1. monoclinic ordered Si0.125Ge0.875 (space group Cm), at 4 GPa: GFN1-xTB (tight binding) density of electronic states g(E) within roughly 0.2 eV on either side of the Fermi level 0.048 states/eV per atom
2. hafnium silicon telluride, isolated sheet: WC (remark: doubtful) density of electronic states g(E) within roughly 0.2 eV on either side of the Fermi level 0.315 states/eV per atom
3. tetragonal K2MgHgBr6 (space group P4/mmm), at 4.5 GPa: GGA-PBEsol density of electronic states g(E) within roughly 0.2 eV on either side of the Fermi level 0.044 states/eV per atom
4. tetragonal SrPd2As2 (space group P4/nmm): MS2 (remark: doubtful) density of electronic states g(E) within roughly 0.2 eV on either side of the Fermi level 0.489 states/eV per atom
5. CuSnZn2O4 (space group C2/m), +1.5% biaxial strain in the (001) plane, other dimensions held: GGA-PBE density of electronic states g(E) within roughly 0.2 eV on either side of the Fermi level 0.217 states/eV per atom, strain energy 2.944 meV atom⁻¹, direction-averaged in-plane stress σ_ip (positive for tension) 2.539 GPa
6. trigonal MoSnS3Se (space group P3m1): vdW-DF-cx (remark: doubtful) density of electronic states g(E) within roughly 0.2 eV on either side of the Fermi level 0.230 states/eV per atom
7. Sc2PdO3S (space group P-6m2), on the lattice of Sc2CuO3S: GGA-PBE density of electronic states g(E) within roughly 0.2 eV on either side of the Fermi level 0.400 states/eV per atom
8. B2 YRh (space group Pm-3m): PW91 (remark: doubtful) density of electronic states g(E) within roughly 0.2 eV on either side of the Fermi level 0.549 states/eV per atom, mean Fermi velocity ⟨v_F⟩ 4.793 10⁵ m/s